Simulation summary

crystal	symmetry	theory	r2SCAN Sommerfeld coefficient [mJ/(mol K²)]
Ge2I3Pr4	P-3m1	r2SCAN with the coupling to phonons	8.25
Cu3Ga	I4/mmm	r2SCAN with the coupling to phonons	3.40
Ti2V3C5	C2/m	r2SCAN with the coupling to phonons	18.50
Ba2In7Ge	P-4m2	r2SCAN with the coupling to phonons	8.56
TmZr2Pb	Cmcm	r2SCAN with the coupling to phonons	3.60
niobium telluride Nb3Te2	I4/mmm	r2SCAN with the coupling to phonons	8.58
Zr8C2N3	C2/m	r2SCAN with the coupling to phonons	21.29
AsSc3Te2	C2/c	r2SCAN with the coupling to phonons	11.59
intermetallic Cu2HfIn	Fm-3m	r2SCAN with the coupling to phonons	3.69
holmium platinum germanide Ho3Pt7Ge4	C2/m	r2SCAN with the coupling to phonons	20.58
scandium ruthenium boride Sc3RuB7	Cmcm	r2SCAN with the coupling to phonons	10.92
intermetallic HfTi2Al5	I4/mmm	r2SCAN with the coupling to phonons	13.66
hafnium niobium carbide HfNb2C3	P-3m1	r2SCAN with the coupling to phonons	6.07
intermetallic BaCd	Pm-3m	r2SCAN with the coupling to phonons	4.81
erbium scandium sulfide Er2Sc3S6	C2/m	r2SCAN with the coupling to phonons	15.23
Al8BC5	Cm	r2SCAN with the coupling to phonons	3.96